r²SCAN run on hexagonal MoSiC2 (space group P6_3mc, #186) (remark: doubtful: it includes the strain energy of another functional's geometry) finished: formation energy from the elements = 0.23 eV per atom
PBE run on tetragonal HfVO4 (space group P-42_1m, #113), 2 + 2 superlattice finished: D(E) averaged from about 0.4 eV below to about 0.4 eV above E_F = 0.351 states/eV per atom, spin polarization P close to the Fermi level = 99.00 %, max. atomic spin moment m_s = 0.994 Bohr magnetons
PBE run on TaNbVC2 (space group R3m) finished: mean atomic volume = 12.1 Å³/atom
PBEsol run on rhombohedral BiScO3 (space group R3m, #160) finished: theoretical band gap E_g = 2.76 eV
MACE-MPA-0 (machine-learned potential) run on Cu2TaNbO6 (space group R32), 2 + 2 superlattice finished: formation energy from the elements = -2.05 eV per atom
r²SCAN run on monoclinic ordered Na0.5Li0.5SbSe2 (space group P2_1/m, #11), 2 + 2 superlattice finished: mean atomic volume = 25.4 Å³/atom
PBE run on α-ThSi2-type LaGe2 (space group I4_1/amd, #141) finished: formation energy from the elements = -0.69 eV per atom
PBE run on trigonal TiMoSiGe (space group P3m1, #156), 3 + 3 superlattice finished: formation energy from the elements = -0.30 eV per atom
PBEsol run on hexagonal HCdOBr (space group P6_3mc, #186) finished: effective mass of electrons = 0.24 m_0
PBE+D3(BJ) run on TiSe2, two-dimensional crystal, two layers, parallel, Se over Se finished: work function φ = 5.31 eV
r2SCAN0 run on triclinic ordered Zr0.5Ti0.5SiN2O (space group P1, #1), 2 + 2 superlattice finished: theoretical band gap E_g = 4.82 eV
LDA (VWN) run on ordered In0.5Ga0.5Se, two-dimensional crystal, two layers, turned 180°, Se over a hollow finished: theoretical smallest direct gap = 0.952 eV
PET-OMat-S+D3(BJ) (machine-learned potential) run on GaSe, sheet finished: formation energy from the elements = -0.50 eV per atom
RPBE run on hexagonal ordered NiSe0.5Te0.5 (space group P-6m2, #187) finished: D(E) averaged from about 0.4 eV below to about 0.4 eV above E_F = 0.701 states/eV per atom
GFN1-xTB (tight binding) run on tetragonal ordered AlAs0.5P0.5 (space group P4/mmm, #123), 1 + 1 superlattice finished: mean atomic volume = 16.7 Å³/atom
PET-OMat-S (machine-learned potential) run on orthorhombic NbVW2Ge4Si4 (space group Pmmm, #47), 1 + 1 superlattice finished: mean atomic volume = 14.7 Å³/atom
revPBE run on CuAu-ordered GaSb0.5As0.5, 1 + 1 superlattice (remark: doubtful) finished: Voigt–Reuss–Hill shear modulus = 30.15 GPa, modulus of elasticity (Hill average) = 75.09 GPa, ν_VRH = 0.245, Vickers hardness predicted by an empirical model = 4.552 GPa, longitudinal sound speed in the polycrystalline material = 4.198 km/s, polycrystalline shear wave velocity = 2.438 km/s
r²SCAN run on orthorhombic ordered InI0.5Br0.5 (space group Amm2, #38), 3 + 3 superlattice finished: effective mass of electrons = 0.34 m_0
PBE+D3(BJ) run on HfSSe (space group P3m1) finished: theoretical band gap E_g = 0.54 eV
r2SCAN+D3(BJ) run on ZrSnSe2S2 (space group Cm), 1 + 1 superlattice finished: D(E) averaged from about 0.4 eV below to about 0.4 eV above E_F = 0.111 states/eV per atom
LDA (VWN) run on PtSSe, two-dimensional crystal, two layers, turned 180°, Se over Se finished: theoretical band gap E_g = 0.62 eV
PBE+D3(BJ) run on rhombohedral ordered MoTe0.5S0.5Se (space group R3m, #160), 1 + 1 superlattice finished: ρ_calc = 7.019 g/cm^3, average nearest-neighbour interatomic distance = 2.522 Å, lattice parameter a = 3.302 Å, cell length c = 38.30 Å, average distance from S to its 3 nearest neighbors = 2.426 Å, average distance from Te to its 3 nearest neighbors = 2.697 Å
AM05 run on BaLaSi4 (space group P6/mmm) finished: D(E) averaged from about 0.4 eV below to about 0.4 eV above E_F = 0.573 states/eV per atom
PBEsol run on tetragonal ordered Cd0.5Mg0.5O (space group P-4m2, #115) finished: C33 = 133.1 GPa, C44 = 45.32 GPa, max. Γ phonon freq. (computed cell) = 504.6 1/cm, ν_VRH = 0.381, longitudinal sound speed in the polycrystalline material = 5.445 km/s, polycrystalline shear wave velocity = 2.384 km/s